Calculated properties

PdIn on top of InAs(100) was studied in r²SCAN, where its interface energy equals 0.766 J/m².

Within r²SCAN, TaC on AlSb(110) is found to have an interface energy of 1.53 J/m².

VSi2 on top of InGaP2(110) was studied in r²SCAN, where its interface energy equals 1.61 J/m².